MnPS$_3$ (space group C2/m) by LDA (remark: doubtful: it includes the strain energy of another functional's geometry) → formation energy -0.36 eV per atom
Pb$_2$AlTaO$_6$ (space group Fm-3m) by MACE-MPA-0 (machine-learned potential) → formation energy -2.36 eV per atom